DFT results

Task: estimate the PBEsol result for GeIrF$_{6}$ [R$\bar{3}$].
Answer: lowest optical-branch frequency at the BZ center (negative for an imaginary mode) 112.6 1/cm

Task: estimate the LDA result for ordered In$_{0.2}$Al$_{0.8}$As$_{0.8}$Sb$_{0.2}$ [Imm2].
Answer: electron effective mass 0.12 mₑ

Task: estimate the r2SCAN result for L21 ZrPd$_{2}$Sn (remark: without LO-TO splitting).
Answer: top zone-centre optical mode 162 1/cm

Q: What does r2SCAN give for BaSr$_{5}$SSe$_{3}$Te$_{2}$ [Cm] (uniaxial strain ε = -1.6% along [100])?
A: The lowest optical-branch frequency at the BZ center (negative for an imaginary mode) is 50.57 1/cm.

Task: estimate the PBEsol result for CaYCuS3 [C2/m].
Answer: electron effective mass 0.37 mₑ

Task: estimate the HSE06 result for NaFeS$_{2}$ [C2/m] (remark: not the ground state; doubtful: it relaxed to a cell whose proportions differ from the given one's by over 8%).
Answer: calculated band gap 0.93 eV

Q: What does MACE-MPA-0 (machine-learned potential) give for ordered Sn$_{0.5}$Ge$_{0.5}$Se$_{2}$ [C2]?
A: The volume per atom is 30.9 Å^3/atom.

Experimentally, unstrained CaTa2O6 (phase not stated) has a band gap of 4.0 eV.
Q: What does PBEsol give for CaTa$_{2}$O$_{6}$ [P4/mmm] (in the unit cell of SrTa$_{2}$O$_{6}$)?
A: The calculated band gap is 2.05 eV.